Computed values

one Ga atom on a free-standing pristine PtS₂ monolayer with the octahedral 1T structure by r²SCAN+rVV10 (remark: not checked against measurements; a trap on the path costs more to leave) → through-plane migration barrier across the sheet from the landing site 2.40 eV
Ta at the Σ3 (111)[1-10] symmetric tilt grain boundary (coherent twin) in fcc Cu, substituting for Cu, 1.51 solute atoms per nm² by DFT (r2SCAN) (remark: the solute's site lies off the boundary plane) → closest Ta-Cu approach 2.58 Å, Bader charge qB of the Ta impurity 1.18 e, additional expansion perpendicular to the boundary plane vs. the clean boundary 0.05 Å
(1̄11)-oriented monoclinic HfO₂ after surface hydroxylation (2.3 × 10¹⁴ terminal and 2.3 × 10¹⁴ bridging OH groups/cm²), adsorbed product of the step OH* + EtSH → SEt* + H2O, coverage = 0.76/nm2 by r²SCAN on r²SCAN+rVV10 geometries (remark: the product may have lower forms) → vacuum-level shift upon adsorption (vs. the adsorbate-free surface) -0.15 eV
gaseous tBu, name: tert-butyl radical by ωB97M-V//ωB97X-D3(BJ) (remark: the ion is at best metastable) → adiabatic electron affinity EA_ad -0.14 eV
Cl-covered Si(001)-2×1, with one Ge atom just under the site, reaction SiH4(g) + Cl* → H* + SiH3Cl(g) (exchange with a surface group; the two bonds swap partners) at a surface Si atom, A = 2.36 nm² per surface cell by HSE06-D3(BJ)//r²SCAN+rVV10 (remark: not checked against measurements) → adsorption energy prior to reaction, negative for binding -0.18 eV, energy of reaction between isolated reactants and isolated products 0.04 eV, reaction energy ΔE, separated reactants → adsorbed products (before desorption) 0.02 eV
substitutionally doped 2H-MoSe₂ (P63/mmc, V on Mo, site fraction 12.5%, N_V = 2.0×10²¹ cm⁻³), layered bulk, periodic dopants (q = 0), undoped r2SCAN+rVV10 cell, w/o SOC by LAK on r²SCAN+rVV10 geometries (remark: not checked against measurements) → total moment μ_tot per dopant 0.57 μB, local magnetic moment of V 0.43 μB, spin moment on the atoms adjacent to V -0.09 μB
aqueous conversion of [Ti(C2O4)(OH)2(H2O)2] (distorted octahedral, singlet, ligand bound by 2 carboxyl O) to [TiO(C2O4)(H2O)4] (pentagonal bipyramidal, singlet, ligand bound by 2 carboxyl O), balanced by liquid water; ligand, in any protonation state: oxalate by r²SCAN-D4/SMD//B3LYP-D4 with no outer waters (remark: not checked against measurements) → standard Gibbs free energy change at 25 °C 32.2 kJ mol⁻¹
heavily boron-doped Si₃Ge (P-4m2) with 4.17% silicon-site substitution (1.5×10²¹ cm⁻³), ordered alloy, periodic array of neutral dopants, site beside 4 Si, at the undoped r2SCAN lattice, site symmetry -42m, no spin-orbit coupling by DFT (r2SCAN) (remark: the same calculation in HSE06 missed its lab check; another form is close in energy, and other methods may prefer it) → calculated ΔEg on doping (host-like band edges) -0.097 eV
4H-carborundum in P6₃mc, Pt_C, 4H, C k site, neutral defect, directionally averaged by r²SCAN + T-matrix and Boltzmann transport (remark: this method missed its lab check; rough, as it's largely extrapolated to long waves) → lattice thermal conductivity κL (300 K, 1e21 defects/cm³) 30.7 W m-1 K-1
gaseous TiF(NMe2), name: (dimethylamido)fluorotitanium by B2GP-PLYP-D3(BJ)//ωB97X-D3(BJ) (remark: not checked against measurements; spin-contaminated) → vertical electron affinity EA_v 0.36 eV, adiabatic electron affinity EA_ad 0.45 eV, anion VDE 0.49 eV
gas-phase formation of Al(CH₃)₂(OOH) and HCl from Al(CH₃)₂Cl and H₂O₂ by protonolysis by ωB97X-D3(BJ) → new Al–O bond length in the first product 1.80 Å, first-product Mayer bond order for the newly created Al–O bond 1.28, Al Hirshfeld charge (first product) 0.55 e, newly formed H–Cl bond distance in product 2 1.28 Å, Mayer bond order between the newly bonded H and Cl atoms in the second product 0.99
tetragonal (P42/nmc) HfO2 with Ce on 6.25% of the cation sites, clamped to the polar phase's (001) plane at -2% biaxial strain, in its own lowest orientation, one quasi-random Hf30Ce2O64 cell by DFT (LDA) (remark: not checked against measurements) → tr(ε∞)/3 5.42